Ba$_{6}$Pd$_{2}$TlBr$_{3}$ in C2/m by r2SCAN+rVV10 => occupation n_5p per Ba atom 5.9, band center ε_5p − E$_{F}$ of occupied Ba states -14.42 eV, occupation n_4d per Pd atom 9.7, band center ε_4d − E$_{F}$ of occupied Pd states -2.88 eV, occupation n_6s per Tl atom 1.7, band center ε_6s − E$_{F}$ of occupied Tl states -6.25 eV
VMnRuPt in Pmmm by r2SCAN => occupation n_3d per V atom 3.8, band center ε_3d − E$_{F}$ of occupied V states -2.15 eV, occupation n_3d per Mn atom 5.5, band center ε_3d − E$_{F}$ of occupied Mn states -2.85 eV, occupation n_4d per Ru atom 7.4, band center ε_4d − E$_{F}$ of occupied Ru states -2.61 eV